Calculated properties

Calculations on a (010)-oriented film of Hf₄O (around 14 angstroms thick, outermost hafnium swapped out for tin) with DFT-PBEsol yield a mean distance to the nearest neighbour of 2.261 Å, a height between the outermost atoms of 13.56 Å and a distance from a replaced site to the nearest atom of the rest of the film of 2.465 Å.
With hybrid DFT (HSE06), we obtain for lanthanum tantalate (001) (space group I4₁/a) (11.5 Å thick) a mean distance to the nearest neighbour of 1.957 Å, a distance between the film's outermost nuclei of 10.45 Å and a shortest distance between two atoms of 1.828 Å.
With hybrid DFT (HSE06), we obtain for GeI₃Tl (010) (space group Pnma) (4.3 Å thick) a mean distance to the nearest neighbour of 2.859 Å, a distance between the film's outermost nuclei of 4.576 Å and a shortest distance between two atoms of 2.708 Å.
Calculations on the (010) surface of WSi2C3 (space group Imm2) (19.1 Å film) with DFT (r2SCAN) yield a mean distance to the nearest neighbour of 1.872 Å, a distance between the film's outermost nuclei of 17.76 Å and a shortest distance between two atoms of 1.758 Å.
With DFT-PBEsol, we obtain for CoIr₃ (112̄0) (space group R3̄m) (6.7 Å thick) a mean distance to the nearest neighbour of 2.505 Å, a distance between the film's outermost nuclei of 5.159 Å and a shortest distance between two atoms of 2.427 Å.
With DFT (r2SCAN), we obtain for Ba₂PtSi (112̄0) (space group R3m) (6.5 Å thick) a mean distance to the nearest neighbour of 2.807 Å, a distance between the film's outermost nuclei of 4.885 Å and a shortest distance between two atoms of 2.351 Å.
With hybrid DFT (HSE06), we obtain for FMg₂N (110) (space group I4₁/amd) (4.4 Å thick) a mean distance to the nearest neighbour of 1.985 Å, a distance between the film's outermost nuclei of 2.864 Å and a shortest distance between two atoms of 1.931 Å.
With DFT (r2SCAN), we obtain for In₄NiPt₂ (101̄1) (space group R3̄m) (7.2 Å thick) a mean distance to the nearest neighbour of 2.641 Å, a distance between the film's outermost nuclei of 5.526 Å and a shortest distance between two atoms of 2.531 Å.
With DFT-PBEsol, we obtain for a (101̄1)-oriented film of BiF₆Fr₂ (~8 Å thick, indexed on the ordered crystal's axes, outermost F replaced by Cl) a mean distance to the nearest neighbour of 2.462 Å, a height between the outermost atoms of 7.843 Å and a distance from a replaced site to the nearest atom of the rest of the film of 2.580 Å.
With DFT (r2SCAN), we obtain for the (001) surface of Ir2CoGe4 (space group C2/m) (11.1 Å film) a mean distance to the nearest neighbour of 2.364 Å, a distance between the film's outermost nuclei of 8.612 Å and a shortest distance between two atoms of 2.337 Å.
Calculations on Ag₂GeSTe₂ (100) (space group Cmc2₁) (13.0 Å thick) with hybrid DFT (HSE06) yield a mean distance to the nearest neighbour of 2.477 Å, a distance between the film's outermost nuclei of 11.05 Å and a shortest distance between two atoms of 2.311 Å.
Calculations on NbRh (100) (space group Pmma) (20.4 Å thick) with DFT (r2SCAN) yield a mean distance to the nearest neighbour of 2.692 Å, a distance between the film's outermost nuclei of 18.41 Å and a shortest distance between two atoms of 2.636 Å.
With DFT-PBEsol, we obtain for a (111)-oriented film of BPd₆Zn₂ (~9 Å thick, indexed on the ordered crystal's axes, outermost Pd replaced by Pt) a mean distance to the nearest neighbour of 2.205 Å, a height between the outermost atoms of 6.934 Å and a distance from a replaced site to the nearest atom of the rest of the film of 2.036 Å.
With r²SCAN+rVV10, we obtain for a two-dimensional crystal of FIPb (space group P4/nmm) (layer count 1) a mean distance to the nearest neighbour of 2.817 Å, a height between the outermost atoms of 6.135 Å and a lattice constant a of 4.173 Å.
With DFT (r2SCAN), we obtain for As₅ScY₄ (001) (space group I4/m) (8.5 Å thick) a mean distance to the nearest neighbour of 2.810 Å, a distance between the film's outermost nuclei of 5.888 Å and a shortest distance between two atoms of 2.681 Å.
With DFT-PBEsol, we obtain for a (100)-oriented film of As₂BaIrRu (around 8 angstroms thick, outermost ruthenium swapped out for cobalt) a mean distance to the nearest neighbour of 2.539 Å, a height between the outermost atoms of 7.260 Å and a distance from a replaced site to the nearest atom of the rest of the film of 2.271 Å.